Computed values

Calculations on PdAg3 [I4/mmm] with r²SCAN yield a shear modulus μ of 35.7 GPa, a tensile modulus of 97.5 GPa, a Poisson ratio (ν) of 0.37, a ρ_calc of 10.8 g/cm³, a bulk modulus of 121 GPa and a universal anisotropy index A^U of 1.5. With r²SCAN, we obtain for La2Pd4InP3 [P-4m2] a La 5d orbital occupancy per atom of 2.1, a La 5d-band center vs. EF (occupied states) of -2.71 eV, a La 4f orbital occupancy per atom of 0.2, a La 4f-band center vs. EF (occupied states) of -2.13 eV, a Pd 4d orbital occupancy per atom of 9.2 and a Pd 4d-band center vs. EF (occupied states) of -3.51 eV. Calculations on Mg3Ni6Si5 [Pmmn] with r²SCAN yield a NN Ni–Si separation of 2.28 angstrom and a NN Mg–Ni separation of 2.61 angstrom. Calculations on NbW2Fe9 [R-3m] with r²SCAN yield a N(EF) with SOC of 0.86 per eV per atom and an atomization energy per atom with SOC of 5.07 eV atom⁻¹. With r²SCAN, we obtain for Co2CrTe6 [R3] a compression modulus of 56 GPa. With r2SCAN shifted to the HSE06 gap, we obtain for Li3Tl(NO3)4 [R32] a direct optical absorption onset E_onset at 1 μm⁻¹ of 4.51 eV, a calculated energy difference ΔE (absorption onset minus band gap) of 0.04 eV, a direct optical absorption onset E_onset at 10 μm⁻¹ of 4.51 eV, a direct absorption coefficient at 589 nm of 0.00 per μm and a limiting efficiency of a 0.5-micrometre-thick solar cell based on the direct absorption spectrum of 0.0 %. With r²SCAN, we obtain for NdFe12B6 [R-3m] a Nd 5d orbital occupancy per atom of 2.3, a Nd 5d-band center vs. EF (occupied states) of -2.88 eV, a Fe 3d orbital occupancy per atom of 6.7, a Fe 3d-band center vs. EF (occupied states) of -2.88 eV, a B 2p orbital occupancy per atom of 2.8 and a B 2p-band center vs. EF (occupied states) of -4.16 eV. With r²SCAN, we obtain for Mg4HfZn5 [P4/mmm] a ΔEf of -0.11 eV atom⁻¹. With r²SCAN, we obtain for CaNi9Si3 [C2/m] a V/N of 11.8 A^3/atom. Calculations on CsRbHfSe3 [C2/c] with r2SCAN+rVV10 shifted to the HSE06 gap yield a refractive index at 589 nm nearly parallel to a* of 2.16, a nb(589 nm) of 2.37 and a refractive index (589 nm, 9° from c) of 2.47. Calculations on CsRb2Au3P2 [R-3m] with r2SCAN+rVV10 shifted to the HSE06 gap yield a refractive index n (λ → ∞) of 2.71, a high-frequency dielectric constant of 7.35, an index of refraction at 589 nm of 3.30, a birefringence Δn at long wavelengths of 0.218, a birefringence at 589 nm of 0.577 and a direct optical absorption onset E_onset at 1 μm⁻¹ of 1.97 eV. With r²SCAN, we obtain for Tl2PdF5 [P4/mmm] a magnitude of the Pd spin magnetic moment with spin-orbit coupling of 0.39 Bohr magnetons.